First-principles data

surface reaction RuH(PF3)_ads → RuH_ads + PF3_ads at the Al/Ru-terminated (110) surface of RuAl by r²SCAN+rVV10//rev-vdW-DF2 (remark: the same calculation in rev-vdW-DF2 missed its lab check; a ligand is bound by another atom than usual; the saddle has no imaginary mode on a rigid slab; the slab's lower magnetic state isn't used) -> E_TS − E_IS, with the adsorbed reactant as initial state 0.17 eV
rhombohedral (R3m) InGaZnO4 in which 4% of the Ga is replaced by Ta ([Ta] = 4.9×10²⁰ cm⁻³), crystalline, separate Ga and Zn layers, periodic dopants (q = 0), undoped r2SCAN cell, w/o SOC by TASK on r²SCAN geometries (remark: not checked against measurements) -> Fermi energy measured from the bottom of the conduction band in the dopant-free host with as many added electrons and a uniform neutralizing background 1.061 eV
Si-N cleavage reaction in silicon nitride wet etching by aqueous HF2⁻ (model cluster SiF3-NHSiH3), microsolvated by 4 extra waters, 1 mol/L etchant, associative route by PBE0-D3(BJ)/SMD//B3LYP-D4 (remark: this method missed its lab check; ωB97M-V's Si-N barriers are far below those from measured etch rates) -> Δ‡G at 25 °C (greatest increase from the reactants or any preceding local minimum) 28.4 kJ/mol, log10 k (Eyring, per bond, k in s⁻¹, 25 °C, 1 M etchant) 7.8
3R-molybdenum(IV) sulfide [#160], molybdenum-site barium (Ba_Mo) by DD-RSH-CAM (remark: this charge state isn't settled) -> distance between Ba and its nearest neighbor S in the -3 charge state 2.74 Å, distance of the Ba atom from the lattice site, charge -3 0.48 Å
silicon dangling bond back-bonded to three silicon atoms near the interface of HfO2 with Si(001), 0.7 Å into the Si from interface 2, the lower (001) face of Si against HfO2, total charge 0, reaction: Si-H + HF → Si-F + H2 by r²SCAN+rVV10 (remark: one path at one site in one model; not checked against measurements) -> E(initial) w.r.t. isolated passivated site (q = 0) + gas-phase HF -0.77 eV, E(TS) w.r.t. isolated passivated site (q = 0) + gas-phase HF 0.79 eV, relative energy of the final state (zero = neutral passivated site alone + HF gas) -1.52 eV, ΔE_rxn (separated reactants → separated products) -1.43 eV
prereaction complex for the ligand exchange TaH2(CH3)Cl2(g) + BH3(g) → TaH3Cl2(g) + BH2CH3(g), total electron spin 0 by ωB97X-D3(BJ) -> entropy change from the isolated reactants at 298 K and 1 bar -160.7 J/(mol K), Ta–B bond length (additional bond between the reactants) 2.26 Å, Ta-B MBO (additional reactant–reactant bond) 0.60, Ta–H bond length (additional bond between the reactants) 2.17 Å, Ta-H MBO (additional reactant–reactant bond) 0.22, H–B bond length (additional bond between the reactants) 1.26 Å
hydroxylated α-Al2O3(0001) surface with 15.3 bridging OH groups per nm², band of the O-H stretch of hydrogen-bonded OH bonded to two Al (one mode per cell) at the reacting site before the step Ru(chd)(CO)3 → Ru(chd)(CO)2* + CO (chd = 1,3-cyclohexadiene), in-plane cell area of 1.4 nm² by PBEsol (remark: such values missed their lab check in r2SCAN+rVV10) -> harmonic frequency 3403 1/cm
Ge at the Σ11 (113)[1-10] symmetric tilt grain boundary in fcc Rh, one solute atom per 0.84 nm² by RPBE (remark: the same calculation in r2SCAN missed its lab check) -> solute segregation energy to the lowest-energy site from a substitutional site in bulk Rh (negative if bound) -0.28 eV
acid attack by aqueous H3O⁺ on the silicon nitride model cluster Si(NH2)2(OH)-NHSiH3 with hydrolysis of its Si–N bond, microsolvated by 6 extra waters, 1 mol/L etchant, associative route by ωB97M-V/SMD//B3LYP-D4 (remark: this method missed its lab check; in ωB97M-V/SMD it lies below a neighboring minimum, so is no barrier from that side) -> Gibbs free energy of TS3 (2 H transfers) relative to the separated reactants at 25 °C -18.9 kJ/mol, free energy of TS4 (2 hydrogen transfers) relative to the isolated reactants at 25 °C -24.5 kJ/mol
rutile GeO2 (P42/mnm) with Hf/(Hf+Ge) = 6.25% (2.2×10²¹ cm⁻³), neutral dopants arranged periodically, fixed undoped r2SCAN cell, without spin-orbit interaction by HSE06 on r²SCAN geometries (remark: not checked against measurements) -> host-band free-carrier count per dopant 0.00, computed host bandgap before doping 3.719 eV, computed energy gap between the highest occupied and lowest unoccupied bands of the doped cell on the k-point mesh 4.032 eV
Ru(EtCp)2 adsorbed on hydroxylated bixbyite In2O3(111), with 3.4 bridging OH per nm², molecular adsorption, coverage 0.56 nm⁻² by r²SCAN+rVV10 -> shortest non-bonded adsorbate Ru to surface H distance 2.69 Å, maximum change in Ru–C bond length upon adsorption 0.014 Å
the gas-phase abstraction RhH(CO)4 + F → Rh(CO)4 + HF by ωB97M-V//ωB97X-D3(BJ) (remark: this method missed its lab check on transition metals' reaction enthalpies) -> enthalpy change of the reaction at 298 K -272.5 kJ/mol, Δ_rG(100 °C, 1 bar) -280.2 kJ/mol, Δ_rG(200 °C, 1 bar) -282.1 kJ/mol, Δ_rG(300 °C, 1 bar) -283.9 kJ/mol, Δ_rG(400 °C, 1 bar) -285.6 kJ/mol
glassy CaMgSi2O6, reaction Si-O + NH3 → Si-NH2 + H-O of one molecule with one Si-O bond, at one 1.6 Å bond picked as typical, with the attacked Si bonded to 4 O, and the leaving O to 1 Si, 1 Mg and 1 Ca at angles of 118° and 144° to the bond, at the transition state by r²SCAN+rVV10 (remark: a learned potential made the glass; other bonds change too; leaves out any barrier to the bond's final parting) -> ν_imag (rest of the glass frozen) 150 1/cm, Si–O distance (attacked atom to leaving atom) 1.65 Å, d(Si–N) between the attacked atom and the N from the molecule 2.38 Å, interatomic distance between the reacting molecule's N and the migrating H 1.67 Å, O(leaving)–H(transferred) distance 0.99 Å
defect complex of C_O and F near the interface of amorphous Al2O3 on amorphous InGaZnO4, 1.2 angstroms inside the InGaZnO4 (amorphous) from interface 1 by r2SCAN (remark: one site in one model; shallow levels aren't counted; includes a wider rearrangement of the stack; its depth differs with its charge) -> only stable charge state within the gap of amorphous InGaZnO4 5 e
CO2* → CO* + O* on Mo(321) precovered with 9.0 × 10¹⁴ CO cm⁻², in-plane cell area 1.11 nm² by optB88-vdW//rev-vdW-DF2 (remark: not checked against measurements; the layer rearranges into a higher form than its reference, and a lower one may exist; the surface itself rearranges; the layer rearranges into a lower form than its reference; the layer has a lower arrangement that the search missed; the search may have missed a lower arrangement of the layer) -> surface reaction energy ΔE, each adsorbate in its own cell -0.61 eV
quartz (silicon(IV) oxide) [#154], sodium–zirconium defect pair (Na_i–Zr_Si), charge 0, spin 1/2, about C1 symmetry, nucleus: Zr with 4 O at 1.97 to 2.06 Å, part of the defect and with the most spin by PBEsol on HSE06 geometries (remark: hardly checked against measurements for such a metal; this charge is never the stable one; the orbital term is left out, and may be large; the isotropic part lacks core polarization) -> ⁹¹Zr anisotropic hyperfine coupling constant b (A∥ = a + 2b) 11.8 MHz
IGZO [#160], indium-site boron (B_In), ordered supercell, q = +3, 1 unpaired electron, off-site B by r2SCAN -> shortest B–O distance among the neighbors of B and of its initial site 1.48 Å, B–O bond-stretching force constant (closest O atom among the neighbours of B and of its original site) 8.6 eV/Å², distance r(B–O) to the 2nd nearest of the O atoms adjacent to B or to its site before relaxation 1.50 Å, longitudinal force constant between B and the 2nd nearest of the O atoms neighboring it or its starting site 7.8 eV/Å², B–O distance for the 3rd nearest O atom among the neighbors of B and of its initial site 1.50 Å, radial force constant for the 3rd shortest B–O contact (counting O atoms neighbouring B or its unrelaxed site) 7.1 eV/Å²
gallium mononitride, calcium–boron defect pair (Ca_Ga–B_Ga), charge -1, Cs symmetry, local vibrational mode: the highest of 8 found about its light atoms, mainly a stretch of N-B by HSE06 at r²SCAN's lattice (remark: the structure may be metastable in r2SCAN) -> harmonic vibrational frequency 1100 1/cm
Ga dangling bond with two Sb and one O back-bond near the Al2O3/Ga-terminated GaSb(001) interface, 0.2 Å into the GaSb from interface 1, the upper cation-terminated (001) face of GaSb against Al2O3, total charge 0, reaction: Ga• + HF → Ga-F + H by r2SCAN (remark: one path at one site in one model; the released atom ends up bonded, not free; an end point may not be fully relaxed; a higher saddle may be missing; more than one step, with one saddle converged; not checked against measurements) -> apparent reaction barrier measured from the isolated neutral dangling bond and gaseous HF 0.55 eV
bare Si(001)-2×1, band of the Ge-Si stretch of SiH3 bonded to Ge (one mode per cell) at the reacting site after the step SiH4(g) → SiH3* + H* (at neighbouring atoms of two dimers in one row (bare Si and bare Ge)), in-plane cell area of 2.4 nm² by r²SCAN+rVV10 (remark: the product may have lower forms) -> harmonic frequency 352 1/cm, harmonic vibrational frequency upon H-to-D isotopic substitution 340 1/cm
amorphous In-Zn oxide (In:Zn = 2:1), In atom (bonded to 6 O; 3.42 Å from the defect) at interstitial H (charge -1; as H on metal; nearest metals Zn at 1.6 Å, Zn at 2.4 Å, In at 2.7 Å, In at 3.3 Å and In at 3.4 Å) by LAK on r²SCAN geometries (remark: such values missed their lab check, which had only other elements; a learned potential made the glass; usually not the lowest form at this charge) -> ¹¹⁵In quadrupolar coupling constant C_Q -190 MHz
substitutional Hf on the Ru site in amorphous Ru37Ta37N26, avg. over sites by PBEsol on r²SCAN geometries (remark: not checked against measurements; a learned potential made the glass; some hops end in hardly any well; only 1 site gave a value; sites were chosen for an easy hop of the host's atom) -> energy barrier for hopping into an adjacent Ru vacancy 0.33 eV
adsorbate-free Ag(111) surface, ordered monolayer of the carboxylic acid C12H24O2 (R-COOH → RCOO* + ½ H2, R = undecyl), coverage 4.63 molecules nm⁻², 1 per surface cell by optB88-vdW on rev-vdW-DF2 geometries (remark: not checked against measurements) -> monolayer formation energy per molecule from the uncoated substrate and the vapor (negative values favorable) -1.56 eV
tantalum(III) nitride [#225], suspended (110)-oriented film, 0.78 nm in thickness,, number of atomic layers N = 5 by PBEsol on rescaled r²SCAN geometries -> electronic density of states at the Fermi energy, N(E_F) 0.428 states/(eV atom)